First-principles data

r2SCAN gives La6Au2In in Immm, no. 71 an average net Bader charge per La atom of 0.92 e, an average net Bader charge per Au atom of -1.84 e and an average net Bader charge per In atom of -1.86 e.
r2SCAN predicts that Mg2Ir3In in Cmmm, no. 65 has a DOS at E_F of 0.33 per eV per atom.